{"compound": "Si(110) terminated with one F per outermost Si atom", "system": "etch step (*Si)(*SiF)SiF2 + Cl(g) → (*Si)SiClF2 + *SiF• (Cl• breaking the Si-Si chain bond; once the site has reacted with 1 F2), A = 1.25 nm² per surface cell", "method": "rev-vdW-DF2//r²SCAN+rVV10", "remark": "not checked against measurements; without the halogen atom's spin-orbit coupling", "ΔE from the separated reactants to the product [eV]": -1.76}
{"compound": "Zn_Si substitutional defect at the (011) twin boundary of MnP-type NiSi", "system": "solute coverage 1.51 atoms/nm²", "method": "LAK + Landauer transport", "remark": "the same calculation in r2SCAN missed its lab check on pure metals' clean boundaries; the solute hardly binds there; the solute's site lies off the boundary plane; may not be converged", "additional specific resistance due to the solute [fΩ m²]": 0.47, "specific resistance [fΩ m²]": 2.36, "mean probability of electron backscattering at the interface [%]": 56.9, "area-normalized Landauer conductance [×10¹⁵ S/m²]": 0.2411}